First-principles data

Formula; Space group; Functional; Result
Ca3Ga3Al; No. 44; r2SCAN, harmonic; "minimum optical phonon frequency at q = 0 (r2SCAN, imaginary given as negative) 69 1/cm; highest Γ-point phonon frequency without LO-TO splitting (r2SCAN) 327 1/cm; lowest wavenumber of the cell-doubling phonons calculated with r2SCAN (negative if imaginary) 29 1/cm; wavenumber of the largest imaginary mode at the r²SCAN level (written as negative, 0 if absent) 0 1/cm; max. phonon freq. (r2SCAN) 327 1/cm; mean phonon wavenumber at the r²SCAN level 152 1/cm"
Li2Mo3S4; No. 1; r2SCAN, harmonic; "minimum optical phonon frequency at q = 0 (r2SCAN, imaginary given as negative) 108 1/cm; highest Γ-point phonon frequency without LO-TO splitting (r2SCAN) 451 1/cm; lowest wavenumber of the cell-doubling phonons calculated with r2SCAN (negative if imaginary) 41 1/cm; wavenumber of the largest imaginary mode at the r²SCAN level (written as negative, 0 if absent) 0 1/cm; max. phonon freq. (r2SCAN) 464 1/cm; mean phonon wavenumber at the r²SCAN level 264 1/cm"
CaTi2F10; C2/m; r2SCAN, harmonic; "minimum optical phonon frequency at q = 0 (r2SCAN, imaginary given as negative) -7 1/cm; highest Γ-point phonon frequency without LO-TO splitting (r2SCAN) 721 1/cm; lowest wavenumber of the cell-doubling phonons calculated with r2SCAN (negative if imaginary) -21 1/cm; wavenumber of the largest imaginary mode at the r²SCAN level (written as negative, 0 if absent) -21 1/cm; max. phonon freq. (r2SCAN) 796 1/cm"
EuYIn; P63/mmc; r2SCAN, harmonic; "minimum optical phonon frequency at q = 0 (r2SCAN, imaginary given as negative) 71 1/cm; highest Γ-point phonon frequency without LO-TO splitting (r2SCAN) 152 1/cm; lowest wavenumber of the cell-doubling phonons calculated with r2SCAN (negative if imaginary) -12 1/cm; wavenumber of the largest imaginary mode at the r²SCAN level (written as negative, 0 if absent) -12 1/cm; max. phonon freq. (r2SCAN) 157 1/cm"
Sc6Te3Se2; No. 12; r2SCAN, harmonic; "minimum optical phonon frequency at q = 0 (r2SCAN, imaginary given as negative) 51 1/cm; highest Γ-point phonon frequency without LO-TO splitting (r2SCAN) 258 1/cm; lowest wavenumber of the cell-doubling phonons calculated with r2SCAN (negative if imaginary) 22 1/cm; wavenumber of the largest imaginary mode at the r²SCAN level (written as negative, 0 if absent) 0 1/cm; max. phonon freq. (r2SCAN) 259 1/cm; mean phonon wavenumber at the r²SCAN level 146 1/cm"
Ba2HfO4; I4/mmm; r2SCAN, harmonic; "minimum optical phonon frequency at q = 0 (r2SCAN, imaginary given as negative) 86 1/cm; highest Γ-point phonon frequency without LO-TO splitting (r2SCAN) 544 1/cm; lowest wavenumber of the cell-doubling phonons calculated with r2SCAN (negative if imaginary) 46 1/cm; wavenumber of the largest imaginary mode at the r²SCAN level (written as negative, 0 if absent) 0 1/cm; max. phonon freq. (r2SCAN) 793 1/cm; mean phonon wavenumber at the r²SCAN level 252 1/cm"
Y3SiN2; No. 194; r2SCAN+rVV10, harmonic; "minimum optical phonon frequency at q = 0 (r2SCAN, imaginary given as negative) 57 1/cm; highest Γ-point phonon frequency without LO-TO splitting (r2SCAN) 491 1/cm; lowest wavenumber of the cell-doubling phonons calculated with r2SCAN (negative if imaginary) -79 1/cm; wavenumber of the largest imaginary mode at the r²SCAN level (written as negative, 0 if absent) -79 1/cm; max. phonon freq. (r2SCAN) 501 1/cm"
ThAg2; P6/mmm; r2SCAN, harmonic; "minimum optical phonon frequency at q = 0 (r2SCAN, imaginary given as negative) 81 1/cm; highest Γ-point phonon frequency without LO-TO splitting (r2SCAN) 154 1/cm; lowest wavenumber of the cell-doubling phonons calculated with r2SCAN (negative if imaginary) 24 1/cm; wavenumber of the largest imaginary mode at the r²SCAN level (written as negative, 0 if absent) 0 1/cm; max. phonon freq. (r2SCAN) 162 1/cm; mean phonon wavenumber at the r²SCAN level 94 1/cm"
PrAu2In; No. 225; r2SCAN, harmonic; "minimum optical phonon frequency at q = 0 (r2SCAN, imaginary given as negative) 64 1/cm; highest Γ-point phonon frequency without LO-TO splitting (r2SCAN) 122 1/cm; lowest wavenumber of the cell-doubling phonons calculated with r2SCAN (negative if imaginary) -10 1/cm; wavenumber of the largest imaginary mode at the r²SCAN level (written as negative, 0 if absent) -10 1/cm; max. phonon freq. (r2SCAN) 139 1/cm"
HgBeS2; No. 122; r2SCAN, harmonic; "minimum optical phonon frequency at q = 0 (r2SCAN, imaginary given as negative) 46 1/cm; highest Γ-point phonon frequency without LO-TO splitting (r2SCAN) 522 1/cm; lowest wavenumber of the cell-doubling phonons calculated with r2SCAN (negative if imaginary) 31 1/cm; wavenumber of the largest imaginary mode at the r²SCAN level (written as negative, 0 if absent) 0 1/cm; max. phonon freq. (r2SCAN) 567 1/cm; mean phonon wavenumber at the r²SCAN level 265 1/cm"
CaV3O8; C2/m; harmonic phonons (r2SCAN, with PBEsol+U's Born charges); "minimum optical phonon frequency at q = 0 (r2SCAN, imaginary given as negative) 86 1/cm; highest Γ-point phonon frequency without LO-TO splitting (r2SCAN) 975 1/cm; lowest wavenumber of the cell-doubling phonons calculated with r2SCAN (negative if imaginary) -35 1/cm; wavenumber of the largest imaginary mode at the r²SCAN level (written as negative, 0 if absent) -35 1/cm; max. phonon freq. (r2SCAN) 1007 1/cm"
CaPt3Al2; P6/mmm; r2SCAN, harmonic; "minimum optical phonon frequency at q = 0 (r2SCAN, imaginary given as negative) 20 1/cm; highest Γ-point phonon frequency without LO-TO splitting (r2SCAN) 395 1/cm; lowest wavenumber of the cell-doubling phonons calculated with r2SCAN (negative if imaginary) -40 1/cm; wavenumber of the largest imaginary mode at the r²SCAN level (written as negative, 0 if absent) -40 1/cm; max. phonon freq. (r2SCAN) 432 1/cm"
CaZn2Si2; No. 139; r2SCAN+rVV10, harmonic; "minimum optical phonon frequency at q = 0 (r2SCAN, imaginary given as negative) -32 1/cm; highest Γ-point phonon frequency without LO-TO splitting (r2SCAN) 466 1/cm; lowest wavenumber of the cell-doubling phonons calculated with r2SCAN (negative if imaginary) 52 1/cm; wavenumber of the largest imaginary mode at the r²SCAN level (written as negative, 0 if absent) -32 1/cm; max. phonon freq. (r2SCAN) 466 1/cm"
Bi2MgSnO6; No. 14; r2SCAN, harmonic; "minimum optical phonon frequency at q = 0 (r2SCAN, imaginary given as negative) 48 1/cm; highest Γ-point phonon frequency without LO-TO splitting (r2SCAN) 611 1/cm; lowest wavenumber of the cell-doubling phonons calculated with r2SCAN (negative if imaginary) 31 1/cm; wavenumber of the largest imaginary mode at the r²SCAN level (written as negative, 0 if absent) 0 1/cm; max. phonon freq. (r2SCAN) 622 1/cm; mean phonon wavenumber at the r²SCAN level 296 1/cm"
Mg2SeS; P-4m2; r2SCAN, harmonic; "minimum optical phonon frequency at q = 0 (r2SCAN, imaginary given as negative) 108 1/cm; highest Γ-point phonon frequency without LO-TO splitting (r2SCAN) 332 1/cm; lowest wavenumber of the cell-doubling phonons calculated with r2SCAN (negative if imaginary) 61 1/cm; wavenumber of the largest imaginary mode at the r²SCAN level (written as negative, 0 if absent) 0 1/cm; max. phonon freq. (r2SCAN) 395 1/cm; mean phonon wavenumber at the r²SCAN level 219 1/cm"
BaGaN; P4/nmm; r2SCAN, harmonic; "minimum optical phonon frequency at q = 0 (r2SCAN, imaginary given as negative) -21 1/cm; highest Γ-point phonon frequency without LO-TO splitting (r2SCAN) 680 1/cm; lowest wavenumber of the cell-doubling phonons calculated with r2SCAN (negative if imaginary) -36 1/cm; wavenumber of the largest imaginary mode at the r²SCAN level (written as negative, 0 if absent) -36 1/cm; max. phonon freq. (r2SCAN) 688 1/cm"